## U2Mn3Si5 in No. 128
r2SCAN results
n(U 6d) per atom summed over filled states: 3.1
occupied U 6d band center relative to the Fermi level: -3.40 eV
n(U 5f) per atom summed over filled states: 3.0
occupied U 5f band center relative to the Fermi level: -0.70 eV
n(Mn 3d) per atom summed over filled states: 5.9
occupied Mn 3d band center relative to the Fermi level: -2.27 eV

## U2RhIn8 in No. 123
r2SCAN results
n(In 5s) per atom summed over filled states: 1.0
occupied In 5s band center relative to the Fermi level: -5.65 eV
n(In 5p) per atom summed over filled states: 1.8
occupied In 5p band center relative to the Fermi level: -3.05 eV

## BaIrAuGa2 in No. 123
r2SCAN results
n(Ba 5p) per atom summed over filled states: 5.9
occupied Ba 5p band center relative to the Fermi level: -14.44 eV
n(Ir 5d) per atom summed over filled states: 8.1
occupied Ir 5d band center relative to the Fermi level: -3.33 eV
n(Au 5d) per atom summed over filled states: 9.8
occupied Au 5d band center relative to the Fermi level: -4.37 eV

## Hf2IrGe2 in No. 12
r2SCAN results
n(Hf 5d) per atom summed over filled states: 3.0
occupied Hf 5d band center relative to the Fermi level: -2.73 eV
n(Ir 5d) per atom summed over filled states: 8.0
occupied Ir 5d band center relative to the Fermi level: -3.57 eV
n(Ge 4s) per atom summed over filled states: 1.3
occupied Ge 4s band center relative to the Fermi level: -9.69 eV